Computed values

A neutral O interstitial in Mg4ZrTiO8 (space group C2/m) (28-atom cell, from the pure elements) was studied in PBEsol, where its defect formation enthalpy ΔH_f equals 1.19 eV.

Within PBEsol, a neutral Al vacancy (site 1 of 3) in ordered In₀.₅Al₁.₅O₃ (space group Cm) (30-atom cell, chemical potentials of the pure elements) is found to have a defect formation enthalpy ΔH_f of 11.61 eV.

Within PBEsol, a neutral Ga-on-In antisite (site 2 of 2) in AsGaInSb (space group Pm) (32-atom cell, chemical potentials of the pure elements) (remark: doubtful: it includes the strain energy of another functional's geometry) is found to have a defect formation enthalpy ΔH_f of 0.00 eV.

The neutral In self-interstitial in ordered In₀.₅Al₀.₅N (space group Cm) (36-atom cell, chemical potentials of the pure elements) was studied in PBE, where its defect formation enthalpy ΔH_f equals 7.65 eV.

Within PET-MAD-S 1.6 (machine-learned potential), a neutral Te vacancy (next to 3 W) in NbTe₄W (space group P-6m2) (24-atom cell, chemical potentials of the pure elements) (remark: doubtful: it includes the strain energy of another functional's geometry) is found to have a defect formation enthalpy ΔH_f of 3.13 eV.

Within PET-OMat-S (machine-learned potential), the neutral In self-interstitial in AsIn₃Sb₂ (space group Imm2) (-0.75% equibiaxial strain in (100) ∥ cubic {110}, supercell size: 30 atoms, pure elemental reservoirs) is found to have a defect formation enthalpy ΔH_f of 1.53 eV.

Within PBEsol, the neutral Cs self-interstitial in B2 ClCs (32-site supercell, μ_Cs at the Cs-rich limit) is found to have a defect formation enthalpy ΔH_f of 3.81 eV.

Within r2SCAN, a neutral Si vacancy (site 1 of 7) in Sn2Si7C (space group P1) (30-atom cell, from the pure elements) (remark: doubtful: it includes the strain energy of another functional's geometry) is found to have a defect formation enthalpy ΔH_f of 1.75 eV.